Formula  Symmetry  Case  Functional  Remark  Relaxed ΔW_sep per Mo atom (bulk-to-surface E_seg, negative if embrittling) [eV]  Relative change in relaxed W_sep vs. the pure crystal [%]
Ir  Fm-3m  cleavage through a sheet of Mo on Ir sites in the (111) plane, molybdenum sheet concentration 3.91/nm², equivalent to 1 in every 4 primitive planar cells, neutral supercell, split at an interlayer distance of 2.22 Å  r2SCAN  this method missed its lab check  0.36  4.4